At the r2SCAN level, ordered Cs₀.₇₅Li₀.₂₅Pb (space group No. 63) shows a volume of 47.6 Å³ per atom. According to PBE, GdHO (space group No. 62) has a calculated least direct gap of 2.34 eV. According to r²SCAN+D4, PH4Br (space group P4/nmm) has a volume of 12.8 Å³ per atom. At the r²SCAN+U level, Ni2TeO6 (space group P312) shows an energy of formation of -0.95 eV per atom. At the PBE+U level, CsMn₂F₆ (space group No. 74) shows a net moment of 1.00 μB per atom. At the PBE level, AuGaBi (space group P4/nmm) shows a density of 10.57 g/cm³, an energy above competing phases of 60 meV/atom, a cohesive energy of 2.83 eV/atom and a states at Fermi level of 0.41 per eV per atom. At the r²SCAN+rVV10 level, TlCuHgTeSe (space group Pnma) shows a net moment of 0.00 μB per atom. At the derived from G0W0 from HSE06 level, K2Ba3S6 (space group Pmm2) (start: HSE06) shows a widening of HSE06's gap by G0W0 of 1.02 eV. At the PBE level, CsGa₃ (space group No. 119) shows an energy of formation of -0.17 eV per atom. According to r2SCAN, Na₂Al₃Ti₂O₉ (space group No. 8) has an energy of formation of -3.00 eV per atom. At the HSE06 level, YVO4 (space group I41/amd) shows a calculated least direct gap of 4.50 eV. When YVO4 (I41/amd) is measured, the band gap is 3.8 eV. At the r2SCAN level, CoTeSe (space group No. 14) shows a net moment of 0.33 μB per atom. At the r2SCAN level, TiVO(PO₄) (space group No. 15) shows a net moment of 0.00 μB per atom. At the r2SCAN level, KOsO₃ (space group No. 227) shows an energy of formation of -1.42 eV per atom. According to r²SCAN+U, Li₂V(PO₄)F₂ (space group No. 7) has a volume of 10.4 Å³ per atom. At the r²SCAN+rVV10 level, Cs₂YGaBr₆ (space group No. 148) shows a net moment of 0.00 μB per atom. At the diffusion Monte Carlo on cohesion (with LDA's fixed nodes) level, KNa₂BP₂ (space group No. 139) shows a cohesive energy by diffusion Monte Carlo of 3.12 eV per atom. According to r²SCANh, CuGa₂PN₄ (space group No. 82) has a calculated band gap of 2.07 eV. According to r²SCAN+rVV10, CoFeMoO₆ (space group No. 102) has a net moment of 0.00 μB per atom. According to r²SCANh, HgZr₂O₄F₂ (space group No. 12) has an energy of formation of -3.03 eV per atom. At the r2SCAN level, YFe2SiC (space group Cmcm) shows a volume of 13.6 Å³ per atom. At the r²SCAN+U+rVV10 level, Mn₂TiBr₆ (space group No. 162) shows a net moment of 0.00 μB per atom. At the r²SCAN+rVV10 level, Cs₂NaYBr₆ (space group No. 87) shows a density of 4.04 g/cm³ and a cohesive energy of 3.70 eV/atom. Experiment gives Cs2NaYBr6 (Fm-3m) a density of 3.9 g/cm³ (Ce-doped). At the r2SCAN level, CaCoIr (space group No. 74) shows a volume of 16.9 Å³ per atom. At the r2SCAN level, ZnB2S4 (space group I-4) shows a calculated band gap of 3.10 eV. At the r2SCAN level, Mn₂Sn (space group No. 194) shows a calculated band gap of 0.00 eV. At the r2SCAN level, CsMn₂AsS (space group No. 63) shows a largest atomic moment of 3.96 μB, a magnetisation of 0.00 T and a lead of parallel spins over the best other order of -443 meV per magnetic atom. According to PBE, LiSc₇Mg₂ (space group No. 187) has an energy of formation of 0.01 eV per atom. At the PBE level, FeSbS (space group No. 43) (NM calculation) shows a shear modulus of 93 GPa and a Young's modulus of 222 GPa. At the r²SCANh level, Li₂SrTiO₄ (space group No. 121) shows a net moment of 0.00 μB per atom. At the r2SCAN level, ScPd2Ga7 (space group I4/mmm) (no spin) shows a volume of 17.1 Å³ per atom. At the the RPA on formation and cohesion (on PBEsol's orbitals) level, YAl₂Si₂ (space group No. 164) shows a cohesive energy by the RPA of 4.23 eV per atom and a formation energy by the RPA of -0.41 eV per atom.